DFT results

LAK + Landauer transport run on Si-terminated fluorite CoSi2(111) / 7 atomic planes of N-terminated rock-salt TaN(111) / Si-terminated fluorite CoSi2(111) junction, bottom-to-top order, 9:13:9 commensurate interface supercell (surface cells per layer), max. strain 0.4%, layer-to-layer twist of close-packed rows 14°, then 14°, top and bottom electrodes aligned (remark: the same calculation in r2SCAN missed its lab check on sharp joins of pure metals; an idealized interface; a form of nearly equal energy has another resistance; a layer is distorted or partly rebuilt; tunneling, so only an order of magnitude) finished: Sharvin-corrected specific resistance = 205 fΩ m², average reflection probability R = 99.4 %, Landauer G/A = 0.004860 ×10¹⁵ S/m²
PBEsol with spin–orbit coupling + Landauer transport run on the Σ37 (610)[001] symmetric tilt grain boundary in fcc Au (remark: the same calculation in r2SCAN missed its lab check; a lower structure may exist) finished: Sharvin-corrected specific resistance = 0.224 fΩ m², average reflection probability R = 16.4 %, Landauer G/A = 0.7324 ×10¹⁵ S/m²
LAK + Landauer transport run on (30-34) symmetric tilt grain boundary about the [1-210] axis in hcp Hf (remark: the same calculation in r2SCAN missed its lab check) finished: Sharvin-corrected specific resistance = 2.85 fΩ m², average reflection probability R = 59.7 %, Landauer G/A = 0.2092 ×10¹⁵ S/m²